Calculated properties

## orthorhombic Ag-Cu compound Ag4Cu (Cmcm), (100) surface, 4.0 Å thin film
LDA results
E_vac − EF: 4.69 eV

## MgSc2MnO6 (R-3)
PBEsol+U results
maximum site-projected spin moment: 3.061 μB

## tetragonal Sc-Pd-Ag compound ScPdAg (I4mm), (110) surface, 9.7 Å thin film
HSE results
remark: doubtful
near-Fermi-level density of states (DOS, window half-width ≈ 0.2 eV): 0.368 states/eV per atom

## linzhiite (FeSi2), sodium incorporated on the iron sublattice (NaFe), 25% Na doping
LDA results
near-Fermi-level density of states (DOS, window half-width ≈ 0.4 eV): 0.472 states/eV per atom
DOS spin polarization near EF: 9.17 %
M_tot per cell: 0.892 μB
maximum site-projected spin moment: 0.427 μB

## trigonal Lu-Rh-Sn compound LuRhSn (P31m), silver incorporated on the rhodium sublattice (AgRh) (next to 6 Lu and 3 Sn), 1 out of 9
GGA-PBEsol results
remark: doubtful
substitutional energy: 0.77 eV

## monoclinic Ti8C4O3 (C2/m), neutral native carbon interstitial (C_{i}), 30-atom supercell, elemental reference states
r²SCAN results
formation enthalpy: -2.02 eV

## tetragonal TlCdF2Br (P4mm)
HSE12s results
calculated smallest valence-to-conduction band gap at the same k-point: 4.169 eV

## trigonal Al3PAsSb (P3m1), neutral vacant arsenic site (VAs) (site 1 of 2), 48-atom supercell
PBEsol+D3(BJ) results
calculated E_LUMO − E_HOMO: 0.000 eV

## tetragonal KFeAs (potassium iron arsenide) (P4/nmm)
MACE-MPA-0 (machine-learned potential) results
B0: 18 GPa

## monoclinic ScIn2AlGaN5 (Cm)
HSE results
formation enthalpy: -0.67 eV atom⁻¹

## Na2AgAsS4 (Pmn21)
r²SCAN results
calculated energy band gap: 1.91 eV

## triclinic CdHgC4N4Se4 (P1)
r²SCAN results
calculated maximum bandgap in the neighbourhood of the Fermi energy: 2.592 eV
calculated E_LUMO − E_HOMO: 2.592 eV